## HfTiMo2Si4 (hafnium titanium molybdenum silicide) (space group C2/m)
r2SCAN meta-GGA results
lattice constant a: 12.73 Å
unit cell dimension b: 4.074 Å
lattice parameter c: 4.761 Å
crystallographic density D_x: 7.197 g/cm3
average nearest-neighbour interatomic distance: 2.530 Å
β (conventional cell): 97.57 deg

## ZrTiN (zirconium titanium nitride) (space group Cmmm), neutral Zr vacancy, 24-atom supercell, referenced to the pure elements
DFT (PBEsol) results
defect formation enthalpy ΔH_f: 4.21 eV

## (010) monoclinic NaOH surface, thickness t = 6.8 Å
revPBE results
remark: doubtful: it includes the strain energy of another functional's geometry
surface energy: 0.32 J/m2

## YScAl4N6 (yttrium scandium aluminum nitride) (space group Pm)
DFT (PBEsol) results
conduction-band effective mass: 0.33 m_0

## Mo6AlPt (space group Pm-3), neutral Mo-on-Pt antisite, 32-atom cell, from the pure elements
PET-OMat-S (machine-learned potential) results
defect formation enthalpy ΔH_f: 0.66 eV

## ZnSnN2 (zinc tin nitride) (space group P-6m2), neutral O interstitial, 32-atom supercell, referenced to the pure elements
MACE-MPA-0 (machine-learned potential) results
defect formation enthalpy ΔH_f: 0.16 eV

## HfS2 (hafnium sulfide) (space group P63mc), neutral S vacancy (site 1 of 2), simulation box of 24 atoms
HSE06 hybrid DFT results
remark: doubtful: the step to a band edge, which was taken from another method's bands, may not hold here
calculated largest gap near E_F: 1.589 eV
calculated ε(lowest unoccupied) − ε(highest occupied): 0.130 eV
experiment: undoped HfS2 (P-3m1): band gap 1.9 eV

## HfSeS (space group P3m1)
HSE06@PBE results
calculated E_g^dir: 2.498 eV

## CaGeN2 (space group I-42d)
DFT (PBEsol) results
V/N: 13.0 Å³ per atom

## SrIn2P2 (strontium indium phosphide) (space group P63/mmc), Ba dopant on a Sr site, 1 in every 6 substituted
PBE+D3(BJ) results
remark: doubtful: it includes the strain energy of another functional's geometry
substitutional energy: 0.15 eV

## CsCl-type AlRu
DFT (PBEsol) results
density of states within about 0.2 eV of the Fermi energy: 0.785 states/eV per atom
mean Fermi velocity ⟨v_F⟩: 5.629 10⁵ m/s

## ZrSi2N4 (space group I-42d)
PET-MAD-S 1.6 (machine-learned potential) results
V/N: 10.5 Å³ per atom